DFT results

Crystal, Symmetry, Method, Result
ZnSr2H6, P-3m1, DFT-r2SCAN, electron mass (in the ab plane) 0.31 m_e; electron mass (along c) 0.70 m_e
VNpRbBr6, P-31c, r2SCAN+U, calculated least direct gap 2.71 eV; calculated band gap with spin-orbit coupling 2.74 eV
PaSr2Rb3Se6, C2/m, r2SCAN+rVV10, volume 32.9 Å³ per atom
ZrAgKTe3, P2_1/m, r2SCAN+rVV10, "electrons per atom (filled shells, Te 5s) 1.8; band centre from the valence band top (filled shells, Te 5s) -11.12 eV; electrons per atom (filled shells, Te 5p) 4.7; band centre from the valence band top (filled shells, Te 5p) -2.56 eV"
SnGa3Cu4Ca2, P-4m2, DFT-r2SCAN, width of hyperbolic range 0.00 eV; mean interband ε2 from 800 to 2500 nm 45
HfSc2Si2, P4/mbm, DFT-r2SCAN, plasma frequency 3.06 eV; rms Fermi velocity 2.78 ×10⁵ m/s; resistivity times mean free path 16.0 ×10⁻¹⁶ Ω m²; lowest plasma frequency 2.97 eV; highest plasma frequency 3.10 eV; resistivity times mean free path along best axis 16.0 ×10⁻¹⁶ Ω m²
PdZnF5, C2/c, DFT-r2SCAN, density 4.61 g/cm³
AgScY2C, P4/mmm, DFT-r2SCAN, mean Bader charge (Y) 1.62 e; mean Bader charge (Sc) 1.46 e; mean Bader charge (Ag) -2.28 e; mean Bader charge (C) -2.42 e
AgGe5Te6, C2/m, r2SCAN+rVV10, states at the Fermi level 0.42 per eV per atom
TiGaCs2Br6, Immm, r2SCAN+U+rVV10 shifted to the HSE06 gap, direct absorption at 589 nm 0.00 per μm; efficiency of an ideal solar cell 0.5 μm thick by direct absorption 11.1 %
Sb2Br9, P-3m1, r2SCAN+rVV10, unscreened plasma energy of free electrons 1.58 eV; least unscreened plasma energy over polarisations 0.75 eV; lowest plasmon 13.80 eV; sunlight absorbed by an opaque piece 85 %; daylight through a 10 nm film 87 %; width of hyperbolic range 0.30 eV
mercurous hydride (HgH), Fddd, r2SCAN+rVV10, field gradient Vzz (H) 3.20 ×10²¹ V/m²; field gradient's asymmetry (H) 0.00; quadrupole coupling size (H) 0.221 MHz; highest NQR line (H) 0.166 MHz
Ho2CdS4, Fd-3m, r2SCAN+rVV10, distance to the next valence band 0.00 eV
CaZn2, P6/mmm, DFT-r2SCAN, volume 21.5 Å³ per atom
Ni6BAs2, P-62m, DFT-r2SCAN, elastic constant (C11) 329 GPa; elastic constant (C12) 151 GPa; elastic constant (C13) 167 GPa; elastic constant (C33) 217 GPa; elastic constant (C44) 88.1 GPa
Bi3Ti3Hf, R-3, DFT-r2SCAN, states at Fermi level with spin-orbit coupling 0.43 per eV per atom